We ran DFT-r2SCAN on the sigma-17 [1-10] symmetric tilt boundary on (334) in face-centred cubic Cu (remark: a lower structure may exist; may depend on the cell's size) and found that its shortest Cu-Cu distance is 2.36 Å.